With r2SCAN meta-GGA, we obtain for MgPd₆As₂ (space group C2/m) an ω_p of 4.18 eV, an rms Fermi velocity ⟨v_F²⟩^(1/2) of 5.55 ×10⁵ m/s, a ρ_0λ product of 16.3 ×10⁻¹⁶ Ω m², a smallest principal plasma frequency of 3.14 eV, a largest intraband plasma frequency of 4.86 eV and a resistivity–mean free path product along the best axis of 12.1 ×10⁻¹⁶ Ω m².
With r2SCAN meta-GGA, we obtain for Ti₅NbPt₂ (space group P4̄m2) an ω_p of 3.29 eV, an rms Fermi velocity ⟨v_F²⟩^(1/2) of 3.20 ×10⁵ m/s, a ρ_0λ product of 15.5 ×10⁻¹⁶ Ω m², a smallest principal plasma frequency of 2.93 eV, a largest intraband plasma frequency of 3.46 eV and a resistivity–mean free path product along the best axis of 14.3 ×10⁻¹⁶ Ω m².
With r2SCAN meta-GGA, we obtain for Mn₃PdPt₄ (space group Cmmm) an ω_p of 4.47 eV, an rms Fermi velocity ⟨v_F²⟩^(1/2) of 4.93 ×10⁵ m/s, a ρ_0λ product of 14.0 ×10⁻¹⁶ Ω m², a smallest principal plasma frequency of 4.01 eV, a largest intraband plasma frequency of 4.71 eV and a resistivity–mean free path product along the best axis of 12.4 ×10⁻¹⁶ Ω m².
Calculations on Mo12Ge3Si (space group Pmmm) with r2SCAN meta-GGA yield an ω_p of 5.51 eV, an rms Fermi velocity ⟨v_F²⟩^(1/2) of 6.09 ×10⁵ m/s, a ρ_0λ product of 10.1 ×10⁻¹⁶ Ω m², a smallest principal plasma frequency of 5.30 eV, a largest intraband plasma frequency of 5.62 eV and a resistivity–mean free path product along the best axis of 9.62 ×10⁻¹⁶ Ω m².